First-principles data

Q: What does r2SCAN give for Hf6MoAl in I4/mmm?
A: The formation energy per atom is -0.12 eV per atom.

Q: What does r2SCAN+rVV10 give for IrI₂Br in C2/m?
A: The formation energy per atom is -0.26 eV per atom.

Q: What does r2SCAN+U give for BiCuF<sub>6</sub> in Fm-3m?
A: The formation energy per atom is -2.05 eV per atom.

Task: estimate the r2SCAN result for La2Ni3Si2 in C2/m.
Answer: formation energy per atom -0.61 eV per atom

Task: estimate the r2SCAN result for TmPt2Si in Pnma.
Answer: formation energy per atom -1.28 eV per atom

Q: What does r2SCAN give for Mo<sub>2</sub>Pd<sub>4</sub>Pt<sub>3</sub> in P-1?
A: The formation energy per atom is -0.18 eV per atom.

Task: estimate the r2SCAN result for AcNp<sub>2</sub>O<sub>8</sub> in C2/m.
Answer: formation energy per atom -2.98 eV per atom

Task: estimate the r2SCAN result for YAuGa in Pnma.
Answer: formation energy per atom -0.91 eV per atom